First-principles data

1. ligand-exchange equilibrium [TeF(OH)3(H2O)] + HF ⇌ [TeF2(OH)2(H2O)] + H2O in water: PBE0-D3(BJ)/SMD//B3LYP-D4 with 12 explicit outer waters (remark: not checked against measurements, and ωB97M-V/SMD's mean absolute error on binding constants is 1.8 log units) log10 equilibrium constant (25 °C) 3.8
2. cubic SrTiO3, W substitutional on Ti: r²SCAN Bader charge on W for defect charge state q = +2 3.15 e
3. Ru5Si3 (Pbam), after r2SCAN structural relaxation, unit cell with c < a < b: PBEsol G/A (ballistic) across (111) 0.570 ×10¹⁵ S/m²
4. Y-doped polar orthorhombic HfO2 (Pca2₁) with Y on 6.25% of cation sites and charge-compensating vacancies on 1.56% of O sites, (111) film, 0% epitaxial strain, one Hf30Y2O63 SQS supercell: r2SCAN+rVV10 V per cation 33.51 Å³, d_polar, anion average, referenced to fluorite sites 0.272 angstrom, σ_in-plane, mean (+ tensile, − compressive) 0.2 GPa
5. zinc-blende GaAs (F-43m), interstitial Si, charge +2, no free-carrier scattering, 1e20 defects/cm³: r2SCAN + T-matrix and Boltzmann transport (remark: this method missed its lab check on dopants that give free carriers; the defect's scattering is probably a little low) drop in κ_lat at T = 300 K 35 %, excess thermal resistivity at 300 K 13 m K/kW
6. H-covered Si(110), reaction CH3(g) + H* → CH4(g) (abstraction by a radical) at a surface Si atom, 1.25 nm² cell: r2SCAN+rVV10 outward dipole change Δμ per cell (TS − initial surface) 0.06 e Å, Hirshfeld partial charge of the reacting Si at the TS 0.06 e, Hirshfeld partial charge of the reacting H at the TS -0.05 e, Hirshfeld partial charge of the reacting C at the TS -0.10 e, post-step minus pre-step surface dipole moment per cell (outward positive, any released gas excluded) -0.01 e Å
7. aqueous conversion of [Co(NH3)5(H2O)]²⁺ (octahedral, quartet) to [Co(NH3)5]²⁺ (trigonal bipyramidal, quartet), balancing H2O in the liquid state: LC-ωPBE-D3(BJ)/SMD//B3LYP-D4 with no outer waters (remark: not checked against measurements) ΔG° at 25 °C 4.4 kJ/mol
8. InAs:Ge (F-43m, [Ge] = 1.1×10²¹ cm⁻³, 6.25% of the As sublattice), ordered doping with neutral centers, lattice parameters constrained to undoped r2SCAN+rVV10 values, excluding spin-orbit coupling: TASK on r2SCAN geometries (remark: not checked against measurements) Fermi-surface band velocity as a fraction of the undoped band's, corrected for folding by the dopant superlattice 1.04, band-unfolding weight on the Fermi surface 74 %, Ge character of the band at the Fermi surface 14 %, projected weight of the undoped band on the atom to be replaced, at the Fermi surface 4.6 %
9. H2O on Cl-functionalized α-cristobalite SiO2(101) (4.9 Cl per nm²), not dissociated, surface concentration 0.61E14 cm-2: RPA+rSE@PBEsol//r2SCAN+rVV10 (remark: not checked against measurements) adsorption energy E_ads (negative = exothermic) -0.26 eV
10. CuAl (C2/m), Cu-rich by 0.2 at.%, β = 125°: RPBE + dilute-defect thermodynamics (remark: the same calculation in r2SCAN missed its lab check on diffusion in compounds; a lower path may exist) effective activation energy for diffusion along b via the Al antisite-vacancy pair at 300 °C (formation + migration) 2.38 eV, effective activation energy for diffusion along b via the Cu antisite-vacancy pair at 300 °C (formation + migration) 1.63 eV
11. bromellite (BeO), Ni substitutional on Be: r2SCAN with HSE06 band edges (remark: the carriers may be the host's own; a charge may not be stable; this method missed its lab check) maximum stable charge state 2 e
12. reaction Al(MeCp)I2* → Al(MeCp)I* + I* on Al/Sc-terminated Al3Sc(111): harmonic transition-state theory on RPBE//rev-vdW-DF2 log10 k_f(200 °C) in s⁻¹ 10.9, log10 k_f(300 °C) in s⁻¹ 11.2, log10 k_f(400 °C) in s⁻¹ 11.3, log10 of the reaction probability per gas-surface collision at 300 °C -0.2
13. amorphous HfO2 with 6.7 OH/nm², full inhibitor layer of pyridine (bound by pyridine → pyridine*), grafting density 1.7 molecules/nm², 1.19 nm² simulation cell: r2SCAN+rVV10 (remark: this method missed its lab check on layers' densities and losses; one more molecule would fit; one patch of a glass that a learned potential made; this layer may not form) mean per-molecule reaction energy (ΔE) -1.14 eV, ΔE for re-adding the most weakly bound molecule to the layer -0.91 eV
14. amorphous In-Ga-Zn oxide (In:Ga:Zn = 4:1:1), 12 O atoms (those within 4 Å of the defect) at an O vacancy (charge +2; the missing O was bonded to 2 In and 1 Ga; nearest metals In at 2.1 Å, In at 2.2 Å, Ga at 2.2 Å, In at 3.2 Å and In at 3.9 Å): r²SCAN (remark: not checked against measurements; a learned potential made the glass; without the cell's charged background, about 0.2 eV higher per unit of positive charge) initial-state contribution to the mean oxygen 1s binding-energy shift from the same atoms in the absence of the defect 0.29 eV
15. amorphous Si3N4 with 4.3 NH2 and 4.3 NH per nm², reaction [C5H9O2]* + Mo(CO)6 → [C5H9O2]Mo(CO)5* + CO at a full inhibitor layer of pivalic acid (bound by tBuCOOH + NH2* → C5H9O2* + NH3; 3.4 per nm²), 1.16 nm² cell, gas at 10 Pa: transition-state theory on HSE06-D3(BJ)//r2SCAN+rVV10 (remark: not checked against measurements; from a constrained structure, not a true saddle; its edge-sharing tetrahedra may be unusually reactive; one patch of a glass that a learned potential made; the slab has a lower form; with estimated vibrations) log10 of the net rate per site in s⁻¹ at 150 °C, ignoring competing reactions -18.3, log10 of the net rate per site in s⁻¹ at 250 °C, ignoring competing reactions -14.8, log10 of the net rate per site in s⁻¹ at 350 °C, ignoring competing reactions -12.5
16. amorphous In-Zn oxide (In:Zn = 5:1), O atom (bonded to 3 In; 3.81 Å from the defect) at an O vacancy holding one H (charge +1; as H on metal; the missing O was bonded to 4 In; nearest metals In at 2.2 Å, In at 2.3 Å, In at 2.5 Å, In at 2.7 Å and Zn at 2.9 Å): LAK on r2SCAN geometries (remark: such values missed their lab check; a learned potential made the glass) ¹⁷O C_Q 4.99 MHz